Computed values

compound  space group  method  remark  enthalpy of mixing ΔH_mix from the R-3m end members As₂Te₃ and P₂Te₃ [meV atom⁻¹]
AsPTe3  P2/m  HSE06+D3(BJ)  doubtful: the cell and its end members may not have kept one structure  7.300
monoclinic As₃PTe₆  Pm  rSCAN  doubtful: it includes the strain energy of another functional's geometry  -4.881